Computed values

* AlGaS3 (Cm, #8): AM05 (remark: doubtful) directional harmonic mean hole mass ⟨1/mh*⟩⁻¹ 0.874 mₑ
* 8H-ZnS: PBE+D3 directional harmonic mean hole mass ⟨1/mh*⟩⁻¹ 0.405 mₑ [experiment: ZnS (phase not stated): hole mass = 0.58 m_e (300 K, zincblende and wurtzite not distinguished)]
* ZrO2 (Pnma, #62): GLLB-SC (remark: doubtful) directional harmonic mean hole mass ⟨1/mh*⟩⁻¹ 1.272 mₑ
* ordered Ge0.5Si0.5O2 (C2, #5): PBE+D3(BJ) average electron effective mass 0.65 mₑ